DFT results

When the etch step (*O)3Ti(OH) + HCl(g) → (*O)3TiCl + H2O(g) (HCl replacing OH; Ti in place of the reacting Si atom) on hydroxylated (101) face of α-cristobalite (SiO2) bearing 4.9 Q³ silanols per nm² (A_cell = 1.63 nm²) is calculated with RPBE//r2SCAN+rVV10 (remark: r2SCAN+rVV10 missed its lab check on barriers; a higher saddle may lie on the way; the saddle covers only a later part of the step; the saddle covers only part of the step), the reverse barrier height measured from the adsorbed product state is 0.36 eV.
When the reaction N-AlMe2* + NH3 + NH3 → N-AlMe(NH2)* + CH4 + NH3 (co-reactant's ligand exchange; following N-H* + AlMe3 → N-AlMe2* + CH4; the grafted Al is bonded to one N and two NH2 of the surface) on β-Si3N4(0001) substrate with reactive-site densities of 6.0 NH2/nm² and 6.0 NH/nm² (in-plane supercell area 1.50 nm²) is calculated with HSE06-D3(BJ)//r2SCAN+rVV10 (remark: r2SCAN+rVV10 missed its lab check on barriers; other bonds change too), the activation energy of the reverse reaction starting from the adsorbed products is 1.80 eV.
We ran HISS on a regular In-O bond near the interface of amorphous Al2O3 on amorphous InGaZnO4 (2.0 Å into the amorphous InGaZnO4 from interface 1, total charge 0, reaction: In-O + NH3 → In-NH2 + H-O) (remark: one path at one site in one model; the bonds that change differ from those named; an end point may not be fully relaxed; more than one step, with one saddle converged; the path dips below its end; not checked against measurements) and found that its reverse activation energy is 0.52 eV.
When a Si dangling bond (backed by two Si and one O) near the interface of SiO2 on Si(001) (model 3) (0.7 Å into the Si from interface 2, total charge +1, reaction: Si-H → bare Si + H in a nearby bond) is calculated with HISS (remark: one path at one site in one model; the same calculation in HSE06 missed its lab check), the reverse activation energy is 0.86 eV.
When the reaction SiH2Cl2(g) → SiHCl2* + H* (dissociative adsorption) at two neighbouring rebonded atoms at a step's foot (bare Si and bare Si) on clean 2×1-reconstructed Si(001) surface containing rebonded SB steps (in-plane supercell area 4.73 nm²) is calculated with HSE06-D3(BJ)//r2SCAN+rVV10 (remark: r2SCAN+rVV10 missed its lab check on barriers; a structure isn't fully relaxed; the steps were kept buckled, though a level form with spins is lower in some methods), the reverse activation energy is 2.05 eV.
When a Si dangling bond (backed by three Si, a centre of the Pb family) near the interface of Si2N2O on (001)-oriented Si (0.8 Å into the Si from interface 1, total charge 0, reaction: Si• + HF → Si-F + H) is calculated with LC-ωPBE (remark: one path at one site in one model; the released atom ends up bonded, not free; an end point may not be fully relaxed; not checked against measurements), the reverse activation energy is 2.13 eV.
When a Si dangling bond (backed by three O) near the interface of SiO2 on Si0.75Ge0.25(001) strained to Si (3.6 Å into the amorphous SiO2 from interface 2, total charge 0, reaction: Si• + H2 → Si-H + H) is calculated with RPBE (remark: one path at one site in one model; the products have a lower arrangement; the same calculation in HSE06 missed its lab check), the reverse activation energy is 0.00 eV and the energy difference between final and initial states, E_f − E_i is 0.57 eV.
When an O vacancy near the interface of HfO2/SiO2 on Si(001) (1.1 Å into the amorphous HfO2 from interface 2, the first interface of SiO2 with HfO2, total charge +1, reaction: H in the O vacancy → the vacancy + H on a nearby anion) is calculated with HISS (remark: one path at one site in one model; the products have a lower arrangement; not checked against measurements), the reverse activation energy is 0.55 eV and the energy difference between final and initial states, E_f − E_i is 2.72 eV.
We ran RPBE//r2SCAN+rVV10 on the etch step CH3F(g) → CH3 (on 1 Si) + F (on 1 Si) (CH3F breaking its C-F bond) on bare 4H-SiC(11-20) (1.07 nm² slab cell) (remark: not checked against measurements; a lower path may exist; a spin crossing wasn't calculated; its electronic state is in doubt) and found that its reverse activation energy is 2.70 eV.
We ran r2SCAN meta-GGA on a Ga dangling bond (backed by two As and one O) near the interface of Al2O3 on cation-terminated In0.5Ga0.5As(001) (0.5 Å into the In0.5Ga0.5As from interface 2, the lower cation-terminated (001) face of In0.5Ga0.5As against Al2O3, total charge 0, reaction: Ga• + H2O → Ga-OH + H) (remark: one path at one site in one model; the released atom ends up bonded, not free; the products have a lower arrangement; not checked against measurements) and found that its reverse activation energy is 0.25 eV.
When dangling bond on a silicon atom with two nitrogen and one oxygen nearest neighbors, in the vicinity of the Si4O5N2/Si(001) interface (1.9 Å into the amorphous Si4O5N2 from interface 1, total charge 0, reaction: Si• + H2O → Si-OH + H) is calculated with LC-ωPBE (remark: one path at one site in one model; an end point may not be fully relaxed; more than one step, with one saddle converged; not checked against measurements), the reverse activation energy is 0.99 eV.
When an N DB with two Si back bonds and one Ga back bond near the Si3N4/Al0.25Ga0.75N interfaces on the polar faces (1.5 Å into the amorphous Si3N4 from interface 1, the metal face, (0001), of Al0.25Ga0.75N against Si3N4, total charge 0, reaction: N• + H2 → N-H + H) is calculated with r2SCAN+rVV10 (remark: one path at one site in one model; the released atom ends up bonded, not free; more than one step, with one saddle converged; not checked against measurements), the reverse activation energy is 2.32 eV.
We ran HISS on missing O atom near the interface of amorphous Al2O3 with amorphous In3GaZn2O8 (1.3 Å into the amorphous Al2O3 from interface 1, total charge +2, reaction: H in the O vacancy + H on a nearby anion → the vacancy + H2) (remark: one path at one site in one model; an end point may not be fully relaxed; may include a change elsewhere in the stack; not checked against measurements) and found that its reverse activation energy is 0.45 eV.
When the etch step *IrBr2 + *Br → IrBr3(g) (the Ir is an adatom, and takes Br from the terrace) on Ir(111) with 1.0 Br/nm² on the terrace (1.02 nm² slab cell) is calculated with r2SCAN+rVV10 (remark: not checked against measurements; a higher saddle may lie on the way; the product is barely a minimum), the E_a,rev (from the adsorbed products) is 0.02 eV.
When a Si dangling bond (backed by two C and one N) near the interface of nitrided SiO2 on 4H-SiC(11-20) (0.6 Å into the 4H-SiC from interface 2, total charge 0, reaction: Si• + H2O → Si-OH + H) is calculated with HISS (remark: one path at one site in one model; the bonds that change differ from those named; an end point may not be fully relaxed; not checked against measurements), the reverse activation energy is 0.96 eV.
When a regular Si-Si bond near the interface of SiO2 on Si0.5Ge0.5(001) strained to Si (1.6 Å into the Si0.5Ge0.5 from interface 1, total charge +1, reaction: Si-H-Si → Si-Si + H on a nearby anion) is calculated with HSE06 hybrid DFT (remark: one path at one site in one model; the products have a lower arrangement; not checked against measurements), the reverse activation energy is 0.89 eV and the energy difference between final and initial states, E_f − E_i is 0.59 eV.